Computed values

When the reaction SiH3CH3(g) → SiH2CH3* + H* (dissociative adsorption) at two bonded surface atoms (bare Si and bare Si) on otherwise hydrogen-terminated Si(110) surface (A = 1.25 nm² per surface cell) is calculated with transition-state theory on rev-vdW-DF2//r2SCAN+rVV10 (remark: r2SCAN+rVV10 missed its lab check on barriers), the log10 of the reaction rate per free site in s⁻¹ from the gas at 1 Torr and 400 °C is 1.2, the log10 of the reaction rate per free site in s⁻¹ from the gas at 1 Torr and 600 °C is 1.3, the log10 of the reaction rate per free site in s⁻¹ from the gas at 1 Torr and 800 °C is 1.4, the log10 of the reaction rate per free site in s⁻¹ from the gas at 1 Torr and 1000 °C is 1.5, the log10 of the rate constant in s⁻¹ from the adsorbed state at 400 °C is 9.2 and the log10 of the rate constant in s⁻¹ from the adsorbed state at 600 °C is 9.9. When the etch step (*O)Si(CH3)3 + HF(g) → *OH + SiF(CH3)3(g) (HF breaking the last Si-O back bond) on TMS-capped α-cristobalite SiO<sub>2</sub>(101) (2.4 OTMS/nm², 2.4 OH/nm²) (surface area of 1.63 nm² per cell) is calculated with transition-state theory on RPBE//r2SCAN+rVV10 (remark: r2SCAN+rVV10 missed its lab check on barriers), the log10 of the reaction rate per free site (s⁻¹) from the gas at 1 Torr and 25 °C is -19.6, the log10 of the reaction rate per free site (s⁻¹) from the gas at 1 Torr and 250 °C is -10.3 and the log10 of the reaction rate per free site (s⁻¹) from the gas at 1 Torr and 600 °C is -5.2.